Calculated properties

O-vacancy defect near the interface of an amorphous SiO2 film on amorphous InGaZnO4 (model #2), site with 2 In and 1 Zn neighbors in amorphous InGaZnO4, 1.3 Å away from interface 2 by r2SCAN meta-GGA (remark: one site in one model; one charge is only metastable; the glass itself may hold the carrier; a lower structure may be missing; the same calculation in HSE06 missed its lab check) → transition level above valence band of amorphous InGaZnO4 (+2/0) 1.82 eV